Task: estimate the ωB97M-V//r²SCAN+rVV10 result for tris(cyclopentadienyl)lanthanum adsorbed on a full inhibitor layer of (dimethylamino)trimethylsilane (bound by SiMe3(NMe2) + H* → SiC3H9* + C2H7N; 2.8 per nm²) on non-crystalline SiO$_2$ with 4.1 surface OH groups per square nanometer (1.45 nm² of surface per supercell) (remark: not checked against measurements; one patch of a glass that a learned potential made; the slab has a lower form).
Answer: energy of molecular adsorption, with negative values meaning bound -0.99 eV

Task: estimate the r²SCAN+rVV10 result for (2,4-dimethylpentadienyl)(ethylcyclopentadienyl)ruthenium adsorbed on a full inhibitor layer of ethanol (bound by EtOH → C2H5O* + ½ H2; 5.7 per nm²) on bare Ru(0001) (1.57 nm² cell) (remark: not checked against measurements).
Answer: energy of molecular adsorption, with negative values meaning bound -0.61 eV

Q: What does rev-vdW-DF2//r²SCAN+rVV10 give for bis(ethylcyclopentadienyl)ruthenium adsorbed on clean, unfunctionalized surface of amorphous HfO$_2$ (1.19 nm² of surface per supercell) (remark: this method missed its lab check on desorption; crowded by its periodic images; one patch of a glass that a learned potential made)?
A: The energy of molecular adsorption, with negative values meaning bound is -1.23 eV.

Q: What does optB88-vdW//r²SCAN+rVV10 give for bis(ethylcyclopentadienyl)ruthenium adsorbed on a full inhibitor layer of butanoic acid (bound by nPrCOOH → C4H7O2* + ½ H2; 5.6 per nm²), less one molecule per cell, on clean TiN(100) surface (1.78 nm² of surface per supercell) (remark: not checked against measurements)?
A: The energy of molecular adsorption, with negative values meaning bound is -0.95 eV.

Task: estimate the rev-vdW-DF2//r²SCAN+rVV10 result for H2O adsorbed on a full inhibitor layer of ethanethiol (bound by EtSH → C2H5S* + ½ H2; 6.1 per nm²) on bare W(110) (1.48 nm² cell) (remark: r2SCAN+rVV10 missed its lab check on layers' densities and losses).
Answer: energy of molecular adsorption, with negative values meaning bound -0.11 eV